amorphous HfO2 with 6.7 OH per nm², reaction O-[C3H9Si]* + Hf(OtBu)4 → O-Hf(OtBu)3* + [C3H9Si]OtBu (Hf(OtBu)4 = tetrakis(tert-butoxo)hafnium) at a full inhibitor layer of (dimethylamino)trimethylsilane (bound by SiMe3(NMe2) + H* → SiC3H9* + C2H7N; 2.5 per nm²), 1.19 nm² cell, gas at 10 Pa by transition-state theory on optB88-vdW//r2SCAN+rVV10 (remark: not checked against measurements; crowded by its periodic images; one patch of a glass that a learned potential made; with estimated vibrations) → common logarithm of the net per-site reaction rate in s⁻¹ at 150 °C, competition from other reactions ignored -16.5, common logarithm of the net per-site reaction rate in s⁻¹ at 250 °C, competition from other reactions ignored -14.9, common logarithm of the net per-site reaction rate in s⁻¹ at 350 °C, competition from other reactions ignored -13.8
a-Si3N4 with 4.3 NH2/nm² and 4.3 NH/nm², reaction C11H19O2* + H* → Hthd at a full inhibitor layer of 2,2,6,6-tetramethyl-3,5-heptanedione (enol) (bound by Hthd + NH2* → C11H19O2* + NH3; 1.7 per nm²), supercell area of 1.16 nm² by transition-state theory on HSE06-D3(BJ)//r2SCAN+rVV10 (remark: r2SCAN+rVV10 missed its lab check on layers' densities and losses; its edge-sharing tetrahedra may be unusually reactive; no saddle was found; one patch of a glass that a learned potential made; the slab has a lower form) → common logarithm of the net per-site reaction rate in s⁻¹ at 150 °C, competition from other reactions ignored -27.4, common logarithm of the net per-site reaction rate in s⁻¹ at 250 °C, competition from other reactions ignored -18.5, common logarithm of the net per-site reaction rate in s⁻¹ at 350 °C, competition from other reactions ignored -12.6, common logarithm of the net per-site reaction rate in s⁻¹ at 450 °C, competition from other reactions ignored -8.3
bare W(110), reaction SiH3(NiPr2) → SiH3* + NiPr2* (SiH3(NiPr2) = (diisopropylamino)silane) at a full inhibitor layer of butanethiol (bound by BuSH → C4H9* + S* + ½ H2; 2.7 per nm²), 1.48 nm² cell, gas at 10 Pa by transition-state theory on optB88-vdW//r2SCAN+rVV10 (remark: not checked against measurements; an unconfirmed saddle; the inhibitors move aside, over an unknown barrier; the product can fall back, so it assumes a further step that takes 1 s; with estimated vibrations) → common logarithm of the net per-site reaction rate in s⁻¹ at 150 °C, competition from other reactions ignored -20.5, common logarithm of the net per-site reaction rate in s⁻¹ at 250 °C, competition from other reactions ignored -17.2, common logarithm of the net per-site reaction rate in s⁻¹ at 350 °C, competition from other reactions ignored -16.7
clean Pt(111) surface, reaction Ru(tmm)(CO)3 → Ru(tmm)(CO)2* + CO* (Ru(tmm)(CO)3 = tricarbonyl(trimethylenemethane)ruthenium) at a full inhibitor layer of (dimethylamino)trimethylsilane (bound by SiMe3(NMe2) → SiC5H14N* + ½ H2; 1.8 per nm²), less one molecule per cell,, 1.67 nm² supercell, gas pressure 10 Pa by transition-state theory on r2SCAN+rVV10 (remark: not checked against measurements; the product can fall back, so it assumes a further step that takes 1 s; with estimated vibrations) → common logarithm of the net per-site reaction rate in s⁻¹ at 150 °C, competition from other reactions ignored 1.2, common logarithm of the net per-site reaction rate in s⁻¹ at 250 °C, competition from other reactions ignored 1.3, common logarithm of the net per-site reaction rate in s⁻¹ at 350 °C, competition from other reactions ignored 1.3
bare TiN(100) surface, reaction [C5H7O2]* + Mo(NMe2)4 → NMe2* + [C5H7O2]Mo(NMe2)3* (Mo(NMe2)4 = tetrakis(dimethylamido)molybdenum) at a full inhibitor layer of acetylacetone (enol) (bound by Hacac → C5H7O2* + ½ H2; 3.4 per nm²), less one molecule per cell,, 1.78 nm² supercell, gas pressure 10 Pa by transition-state theory on rev-vdW-DF2//r2SCAN+rVV10 (remark: not checked against measurements; an unconfirmed saddle; other bonds change too; the product can fall back, so it assumes a further step that takes 1 s; with estimated vibrations) → common logarithm of the net per-site reaction rate in s⁻¹ at 150 °C, competition from other reactions ignored -32.6, common logarithm of the net per-site reaction rate in s⁻¹ at 250 °C, competition from other reactions ignored -27.7, common logarithm of the net per-site reaction rate in s⁻¹ at 350 °C, competition from other reactions ignored -24.7
Si(110) slab with one H adsorbed on each Si atom of the top layer, reaction Si-H* + SnCl4 → Si-SnCl3* + HCl, 1.25 nm² supercell, gas pressure 10 Pa by transition-state theory on HSE06-D3(BJ)//r2SCAN+rVV10 (remark: r2SCAN+rVV10 missed its lab check on sticking probabilities; with estimated vibrations) → common logarithm of the net per-site reaction rate in s⁻¹ at 150 °C, competition from other reactions ignored -16.5, common logarithm of the net per-site reaction rate in s⁻¹ at 250 °C, competition from other reactions ignored -13.4, common logarithm of the net per-site reaction rate in s⁻¹ at 350 °C, competition from other reactions ignored -11.2, common logarithm of the net per-site reaction rate in s⁻¹ at 450 °C, competition from other reactions ignored -9.6
methylated amorphous SiO2 with 2.8 Si-CH3/nm² and 1.4 OH/nm² (model of SiOCH), reaction [CO2]H* + RuO4 → [CO2]ORuO2(OH)* at a full inhibitor layer of HCOOH (bound by HCOOH + OH* → CHO2* + H2O; 1.4 per nm²), less one molecule per cell,, 1.45 nm² supercell, gas pressure 10 Pa by transition-state theory on r2SCAN+rVV10 (remark: not checked against measurements; one patch of a glass that a learned potential made; the slab may have a lower form; with estimated vibrations) → common logarithm of the net per-site reaction rate in s⁻¹ at 150 °C, competition from other reactions ignored -3.1, common logarithm of the net per-site reaction rate in s⁻¹ at 250 °C, competition from other reactions ignored -2.4, common logarithm of the net per-site reaction rate in s⁻¹ at 350 °C, competition from other reactions ignored -1.9
amorphous Al2O3 with 7.2 OH per 100 Å² of surface, reaction OH* + MeSO3H → O3SMe* + H2O (MeSO3H = methanesulfonic acid), 1.11 nm² supercell, gas pressure 10 Pa by transition-state theory on r2SCAN+rVV10 (remark: this method missed its lab check on sticking probabilities; an upper limit; no saddle was found; one patch of a glass that a learned potential made; the slab has a lower form; with estimated vibrations) → common logarithm of the net per-site reaction rate in s⁻¹ at 150 °C, competition from other reactions ignored 4.4, common logarithm of the net per-site reaction rate in s⁻¹ at 250 °C, competition from other reactions ignored 4.4, common logarithm of the net per-site reaction rate in s⁻¹ at 350 °C, competition from other reactions ignored 4.3, common logarithm of the net per-site reaction rate in s⁻¹ at 450 °C, competition from other reactions ignored 4.2
clean Mo(110) surface, reaction Mo(PhEt)2 → Mo(PhEt)* + PhEt* (Mo(PhEt)2 = bis(ethylbenzene)molybdenum) at a full inhibitor layer of pyridine (bound by pyridine → C5H4N* + ½ H2; 4.6 per nm²), 1.54 nm² supercell, gas pressure 10 Pa by transition-state theory on optB88-vdW//r2SCAN+rVV10 (remark: not checked against measurements; a structure isn't fully relaxed; a surface atom is drawn up, over an unknown barrier; from a constrained structure, not a true saddle; the final products' energy is unknown; with estimated vibrations) → common logarithm of the net per-site reaction rate in s⁻¹ at 150 °C, competition from other reactions ignored -70.3, common logarithm of the net per-site reaction rate in s⁻¹ at 250 °C, competition from other reactions ignored -57.1, common logarithm of the net per-site reaction rate in s⁻¹ at 350 °C, competition from other reactions ignored -48.0
bare Ru(0001), reaction [C6H17N2Si]* + Ru(dmbd)(CO)3 → [C6H17N2Si]Ru(dmbd)(CO)2* + CO (Ru(dmbd)(CO)3 = tricarbonyl(2,3-dimethylbutadiene)ruthenium) at a full inhibitor layer of bis(dimethylamino)dimethylsilane (bound by SiMe2(NMe2)2 → SiC6H17N2* + ½ H2; 1.9 per nm²), 1.57 nm² cell, gas at 10 Pa by transition-state theory on r2SCAN+rVV10 (remark: not checked against measurements; an unconfirmed saddle; with estimated vibrations) → common logarithm of the net per-site reaction rate in s⁻¹ at 150 °C, competition from other reactions ignored -15.9, common logarithm of the net per-site reaction rate in s⁻¹ at 250 °C, competition from other reactions ignored -13.4, common logarithm of the net per-site reaction rate in s⁻¹ at 350 °C, competition from other reactions ignored -11.7
amorphous TiO2 with 4.1 OH per 100 Å² of surface, reaction C5H7O2* + H2 → Hacac + H* at a full inhibitor layer of acetylacetone (enol) (bound by Hacac + OH* → C5H7O2* + H2O; 2.0 per nm²), 1.46 nm² supercell, gas pressure 10 Pa by transition-state theory on optB88-vdW//r2SCAN+rVV10 (remark: r2SCAN+rVV10 missed its lab check on layers' densities and losses; one patch of a glass that a learned potential made; the loss may only thin the layer) → common logarithm of the net per-site reaction rate in s⁻¹ at 150 °C, competition from other reactions ignored -20.4, common logarithm of the net per-site reaction rate in s⁻¹ at 250 °C, competition from other reactions ignored -14.9, common logarithm of the net per-site reaction rate in s⁻¹ at 350 °C, competition from other reactions ignored -11.3, common logarithm of the net per-site reaction rate in s⁻¹ at 450 °C, competition from other reactions ignored -8.8
clean Cu(111) surface, reaction CoCp2 → C10H9Co* + H* (by C-H scission; CoCp2 = bis(cyclopentadienyl)cobalt) at a full inhibitor layer of butanethiol (bound by BuSH → C4H9S* + ½ H2; 6.1 per nm²), 1.48 nm² supercell, gas pressure 10 Pa by transition-state theory on r2SCAN+rVV10 (remark: not checked against measurements; a structure isn't fully relaxed; a surface atom is drawn up, over an unknown barrier; from a constrained structure, not a true saddle; includes a rearrangement of the surface; the final products' energy is unknown; the inhibitors move aside, over an unknown barrier; with estimated vibrations) → common logarithm of the net per-site reaction rate in s⁻¹ at 150 °C, competition from other reactions ignored -49.8, common logarithm of the net per-site reaction rate in s⁻¹ at 250 °C, competition from other reactions ignored -40.5, common logarithm of the net per-site reaction rate in s⁻¹ at 350 °C, competition from other reactions ignored -34.2